We ran DFT-PBEsol on a sheet of ScSb3STe5 (remark: doubtful) and found that its electron affinity χ is 4.1 eV.
We ran HSE06@PBE on trigonal LaYO3 (11-20) (space group P-3m1, no. 164) (5.7 Å thin film) and found that its electron affinity χ is 1.2 eV.